DFT results

According to DFT-r2SCAN, CaMg₄Ir (space group Cmcm) has a B_0 of 44 GPa.

At the DFT-r2SCAN level, BaHg2O3 (space group Immm) shows a B_0 of 95 GPa.